Computed values

Calculations on an O atom (bonded to 1 In and 3 Zn; to 1 In and 2 Zn without the defect; 3.33 Å from the defect) at an O vacancy holding two H (charge +2; as one H on metal and a hydroxyl; the missing O was bonded to 2 In and 2 Zn; nearest metals Zn at 1.9 Å, Zn at 2.0 Å, In at 2.3 Å, In at 2.7 Å and Ga at 3.5 Å) in low-density amorphous InGaZnO4 (5.24 g/cm³) with LAK on r²SCAN geometries (remark: such values missed their lab check; a learned potential made the glass) yield a ¹⁷O quadrupole coupling C_Q (eQV_zz/h) of 1.97 MHz.